DFT results

When Ga2BiSe4 (space group P4/nnc, No. 126) is calculated with GGA-PBEsol, the formation energy per atom is -0.52 eV/atom.
We ran PBE+D3(BJ) on a free-standing 2D crystal of TaSnSe4 (space group P2/m, No. 10) (1 layer thick) and found that its formation energy per atom is -0.43 eV/atom.